Simulation summary

When ordered Hf<sub>0.5</sub>Zr<sub>0.5</sub>N (P4/mmm, #123) is calculated with GGA-PBE (remark: doubtful: it includes the strain energy of another functional's geometry), the energy of mixing from ZrN and HfN in the Fm-3m structure is -12.94 meV/atom.